Computed values

| Crystal | Case | Theory | Remark | Result |
|---|---|---|---|---|
| W substituting for Co at the coincidence interface of Si-terminated CoSi2(111) with N-terminated WC-type TaN(0001) | substituting for Co 1.5 Å from the interface plane, one solute atom per 0.86 nm², matched at 7:12 surface cells, rotated by 10.9°, TaN strained by -2.2% and -2.2% | DFT (r2SCAN) | not checked against measurements; an idealized interface, with no sites tried inside the TaN; a lower structure may exist; the clean interface may be only metastable | segregation energy from its most stable form, off the lattice sites beside an empty Co site, in bulk CoSi2 (negative if bound) -1.14 eV |
| W_Co substitutional defect at the Σ5 (310)[001] symmetric tilt GB in CoSi2 (fluorite) | area per solute atom of 0.89 nm² | RPBE | not checked against measurements; a lower, rearranged form isn't counted; the solute relaxes over 1 Å off that site | segregation energy from its most stable form, off the lattice sites beside an empty Co site, in bulk CoSi2 (negative if bound) (most stable site) -1.99 eV |
| Co-site Mg at the Si-terminated CoSi2(111)–BLG coincidence interface | one solute atom in 1.10 nm², cells matched 3:7 at the surfaces, in-plane twist 10.9°, graphene strains 0.1% and 0.1% | RPBE+D4 | not checked against measurements; an idealized interface, with no sites tried inside the graphene; its dispersion energy is unsure; its electronic state is unsure; the solute relaxes over 1 Å off that site | segregation energy from its most stable form, off the lattice sites beside an empty Co site, in bulk CoSi2 (negative if bound) (most stable site) -3.34 eV |